Calculated properties

compound & space group & case & method & remark & electron affinity [eV] & measured \\
\hline
ordered CuIn₀.₅Al₀.₅O₂ & P3̄m1, #164 & (101̄0)-oriented surface, 10.6 Å slab & DFT-PBEsol & - & 4.50 & - \\
4H-SnS₂ & - & two-dimensional (2D) nanosheet, 1L & DFT (LDA) & - & 5.43 & SnS2 (P-3m1): electron affinity 4.16 eV (single crystal, 300 K, slight surface contamination, possible band bending, XPS and IPES) \\
NbYO₄ & P2/c, #13 & (001)-oriented surface, 10.5 Å slab & DFT-PBEsol & - & 3.73 & - \\
ordered MgS₀.₅Se₀.₅ & P3m1, #156 & (112̄0)-oriented surface, 12.5 Å slab & DFT-PBE & - & 3.33 & - \\
B₃P₂Sb & P3m1, #156 & (112̄0)-oriented surface, 6.8 Å slab & DFT-PBE & - & 4.79 & - \\
ferroelectric orthorhombic HfO₂ & - & (100)-oriented surface, 10.5 Å slab & DFT-PBE & - & 2.95 & HfO2 (phase not stated): electron affinity 2.5 eV \\
ZrCdCSe & P3m1, #156 & (112̄0)-oriented surface, 8.0 Å slab & DFT (LDA) & - & 3.84 & - \\
AlKF₄ & I4̄m2, #119 & (100)-oriented surface, 7.3 Å slab & r2SCAN+rVV10 & - & 2.00 & - \\
PbF2 & P41212 & (001) surface, 6.0 Å film & r2SCAN+D3(BJ) & - & 1.70 & - \\
InSbTe3 & R3m & sheet, 2 layers & PBE+D3(BJ) & doubtful & 4.49 & - \\
zircon-type ZrSiO₄ & - & (110)-oriented surface, 7.1 Å slab & DFT-PBE & - & 3.65 & - \\
In₆TeSe₃S₂ & - & two-dimensional (2D) nanosheet & DFT-PBE & doubtful & 4.40 & - \\